## tetragonal KIn4As3Se2 [P-4m2, #115]
r²SCAN+rVV10 results
shear modulus: 17 GPa
Young's modulus: 44 GPa

## hexagonal intermetallic Ni3ZnGa2 [P6/mmm, #191]
r2SCAN meta-GGA results
bulk modulus: 141 GPa

## tetragonal PdTi9O20 (palladium titanium oxide) [I-4, #82]
r2SCAN meta-GGA results
density: 4.14 g/cm³
energy above competing phases: 33 meV/atom
cohesive energy: 6.44 eV/atom

## trigonal Y2CdGa3Ge (yttrium cadmium gallium germanide) [P-3m1, #164]
DFT (PBEsol) results
magnetic moment: 0.0 μB/atom

## tetragonal ScHfN2 (scandium hafnium nitride) [I4_1/amd, #141]
r2SCAN meta-GGA results
bulk modulus: 249 GPa

## α-tin monosulfide [Pnma, #62]
HSE06 with spin-orbit coupling results
excess of the least direct gap over the band gap by HSE06 with spin-orbit coupling: 0.52 eV
narrowing of HSE06's band gap by spin-orbit coupling: 0.03 eV

## rock-salt MgS [Fm-3m]
TDDFT on the F centre (PBE0, in an embedded cluster) results
mean energy of the F centre's absorption band by TDDFT: 3.24 eV
photon energy of the lowest part of the F centre's band by TDDFT: 3.24 eV
splitting of the F centre's band by TDDFT: 0.00 eV

## monoclinic intermetallic Rh3AgSn2 [C2/m, #12], slab: large
r2SCAN meta-GGA results
adsorption energy of H2O by r2SCAN: -0.42 eV
adsorption energy of NH3 by r2SCAN: -0.66 eV
adsorption energy of H2O less that of NH3 by r2SCAN: 0.23 eV

## monoclinic La4Al2O9 (lanthanum aluminum oxide) [P2_1/c, #14]
HSE06 hybrid DFT results
volume: 16 Å³/atom

## IrCu [P-3m1]
r2SCAN meta-GGA results
formation energy: 0.0 eV/atom

## monoclinic La3IrC4 (lanthanum iridium carbide) [C2/m, #12], (100) facet
r²SCAN+rVV10 results
work function: 2.8 eV

## orthorhombic Ga3Se2S [Cmcm, #63]
r²SCAN+rVV10 results
magnetic moment: 0.0 μB/atom

## monoclinic La11Cr4ThN20 (lanthanum chromium thorium nitride) [Cm, #8]
r2SCAN meta-GGA results
formation energy: -1.4 eV/atom

## rhombohedral Sc2ZrC2 (scandium zirconium carbide) [R-3m, #166]
r²SCAN+rVV10 results
volume: 16 Å³/atom

## triclinic CuMn6O13 (copper manganese oxide) [P-1, #2]
r²SCAN+U results
magnetic moment: 0.8 μB/atom

## monoclinic Ba4As2Se [Cc, #9]
HSE06 hybrid DFT results
calculated band gap: 1.8 eV

## CdSb2O6 [P42/mnm]
r2SCAN meta-GGA results
shear modulus: 78 GPa
Young's modulus: 206 GPa

## orthorhombic Mg2CoN2 (magnesium cobalt nitride) [Cmme, #67]
r²SCAN+rVV10 results
magnetic moment: 0.0 μB/atom

## hexagonal intermetallic Zn3Ga [P6_3/mmc, #194]
r2SCAN meta-GGA results
formation energy: 0.1 eV/atom

## rhombohedral intermetallic Au2TlAl3 (0001) surface [R-3m, #166]
r2SCAN meta-GGA results
surface energy: 0.3 J/m2

## Rb3W2O8 [P-1]
r2SCAN meta-GGA results
shear modulus: 14 GPa
Young's modulus: 36 GPa

## Sc5Ta2N8 [Immm], (001) surface
r2SCAN meta-GGA results
surface energy: 1.3 J/m2

## monoclinic GdZr6MoO16 (gadolinium zirconium molybdenum oxide) [C2, #5]
HSE06 hybrid DFT results
calculated band gap: 1.9 eV

## trigonal Ac2O2Te [P-3m1, #164]
DD-r²SCANH with spin-orbit coupling results
excess of the least direct gap over the band gap by DD-r2SCANH: 0.12 eV

## trigonal Cs2Hf4Ti3C14Te6Se6 [P3, #143]
r²SCAN+rVV10 results
magnetic moment: 0.0 μB/atom

## monoclinic NaLi4CuSb2 (sodium lithium copper antimonide) [Cc, #9]
r2SCAN meta-GGA results
density: 3.91 g/cm³
energy above competing phases: 37 meV/atom
cohesive energy: 2.61 eV/atom

## TiS5 [Cmcm]
r²SCAN+rVV10 results
magnetic moment: 0.0 μB/atom

## Ba4Sr4Ca4H5F19 [C2]
HSE06 hybrid DFT results
volume: 15 Å³/atom

## trigonal Zr6Hg6C5 (zirconium mercury carbide) [P-3m1, #164]
r2SCAN meta-GGA results
formation energy: -0.6 eV/atom

## orthorhombic GeSi3 [Pmma, #51]
r²SCAN+rVV10 results
volume: 21 Å³/atom

## ZnIn2Te4 [I-4], (100) surface
r²SCAN+rVV10 results
semilocal ionisation energy: 5.82 eV
semilocal electron affinity: 4.45 eV

## monoclinic Cu2ZnSiO4 [Pc, #7]
r²SCANh results
volume: 11 Å³/atom